{"compound": "polar orthorhombic (Pca21) HfO2 with Si on 6.25% of the cation sites", "system": "(001) film at -2% biaxial strain, one quasi-random Hf30Si2O64 cell, uniform polarization reversal through the tetragonal structure", "method": "DFT (LDA)", "remark": "the same calculation in r2SCAN+rVV10 missed its lab check; the tetragonal structure is distorted; real films switch at far lower fields", "intrinsic coercive field from the path's steepest slope (forward) [MV/cm]": 17.8, "intrinsic coercive field from the path's steepest slope (backward) [MV/cm]": 14.9}
{"compound": "methylated amorphous SiO2 (a model of SiOCH), with 2.8 Si-CH3 and 1.4 OH per nm²", "system": "reaction OH* + MeSH → SMe* + H2O (MeSH = methanethiol), 1.45 nm² cell", "method": "HSE06-D3(BJ)//r2SCAN+rVV10", "remark": "r2SCAN+rVV10 missed its lab check on barriers; one patch of a glass that a learned potential made; the slab may have a lower form", "activation barrier (from the adsorbed state) [eV]": 1.66, "transition-state energy (relative to the separated reactants) [eV]": 1.03}